Computed values

GaY₂ScN₄ [R3̄m] | r²SCAN+D3(BJ)-ATM (remark: doubtful: it includes the strain energy of another functional's geometry) | formation energy: -1.55 eV/atom